Computed values

We ran DFT (PBEsol) on Pb_{Sn} in SnMn3 [P63/mmc] (1 in every 6 substituted) and found that its substitutional energy is 1.28 eV. We ran LAK on P_{Te} in ordered Sn0.5Ge0.5S0.5Te0.5 [R3m] (1 in every 7 substituted) (remark: doubtful: it includes the strain energy of another functional's geometry) and found that its substitutional energy is 0.62 eV. When Hf_{Ta} in TaZrC2 [R-3m] (1 in every 7 substituted) is calculated with PET-MAD-S 1.6 (machine-learned potential), the substitutional energy is -0.83 eV. We ran PET-MAD-S 1.6+D3(BJ) (machine-learned potential) on P_{S} (site 3 of 3) in ordered WS1.5Te0.5 [P3m1] (1 in every 12 substituted) and found that its substitutional energy is 1.44 eV.